Simulation summary

At the DFT-PBE level, Au3NiCo9Sm (#42) shows a volume of 14 Å³/atom.

According to DFT-PBE, TiHfN (#31) has an energy of formation of -1.3 eV/atom.

At the Tersoff (force field) level, 3C-carborundum (#216) (+2% uniaxial strain along [001]) shows a lowest optical phonon at the zone centre (negative if imaginary) of 945.9 cm⁻¹.

According to WC, a sheet of TiNiCdTe4 (+1.5% biaxial strain in its plane) has a density of states within about 0.2 eV of the Fermi level of 0.848 states/eV per atom and a largest spin moment on one atom of 0.003 μB.

At the DFT-PBE level, MnZnNa2O4 (#187) shows a density of 3.624 g/cm³, a mean distance to the nearest neighbour of 1.968 Å, a lattice constant a of 3.535 Å, a lattice constant c of 9.750 Å and a mean distance from the Mn site to its 2 nearest neighbours of 1.782 Å.

According to SevenNet-0 (machine-learned potential), V3Ti3GeSi2 (#174) has a bulk modulus of 161 GPa.

At the DFT-r2SCAN level, CuAu-ordered Ga0.5In0.5P (#115) (at 1.5 GPa) shows a volume of 22 Å³/atom.

According to DFT-PBEsol, beta-trisilicon tetranitride (+1% biaxial strain in the (10-10) plane) has a lattice constant c of 2.940 Å, a density of 3.137 g/cm³, a mean distance to the nearest neighbour of 1.741 Å, a shortest distance from N to its first shell of neighbours of 1.735 Å, a longest distance from N to its first shell of neighbours of 1.752 Å and a strain normal to the (10-10) plane of -0.741 %. When unstrained Si3N4 (β, P63/m) is measured, a = 7.59, c = 2.9 Å and the density is 3200 kg/m³, or 3.2 g/cm³.

According to PBE0, ZrO2 (C2/m) has a theoretical band gap of 6.8 eV. When ZrO2 (phase not stated) is measured, the band gap is 5.6 eV.

According to DFT-PBE, TiVO4 (Pmc21) has a density of states within about 0.4 eV of the Fermi level of 0.204 states/eV per atom, a spin polarisation near the Fermi level of 77.40 % and a largest spin moment on one atom of 1.120 μB.

At the DFT-PBE level, hexagonal La2O3 (P-3m1) (-1.6% biaxial strain in the (0001) plane) shows an energy relative to the unstrained cell of 6.301 meV/atom and a mean in-plane stress, positive in tension of -3.838 GPa.

At the PET-OMat-S (machine-learned potential) level, MoCrB4 (#187) shows a lowest optical phonon at the zone centre (negative if imaginary) of 134.9 cm⁻¹.

According to WC, ZnPbSTe (#123) has a density of states within about 0.2 eV of the Fermi level of 0.370 states/eV per atom and a mean Fermi velocity of 5.318 10⁵ m/s.

According to revPBE, PbBi3 (#8) has a density of states within about 0.2 eV of the Fermi level of 0.657 states/eV per atom.

According to SevenNet-0+D3(BJ) (machine-learned potential), SnSSe (P3m1) (+1.6% biaxial strain in the (0001) plane) has an energy relative to the unstrained cell of 3.948 meV/atom and a mean in-plane stress, positive in tension of 1.649 GPa.

According to DFT-r2SCAN, δ′-dititanium nitride (-1.5% biaxial strain in the (100) plane, other dimensions held) has a density of states within about 0.2 eV of the Fermi level of 0.422 states/eV per atom.